DFT results

Within vdW-DF2, hexagonal MoCo3B2 (space group No. 191) is found to have a DOS near EF (about ±0.2 eV) of 0.784 states/eV per atom.
Ge3S2Te4 (space group P3m1) (at 1 GPa) was studied in N12-SX, where its DOS near EF (about ±0.2 eV) equals 0.487 states/eV per atom.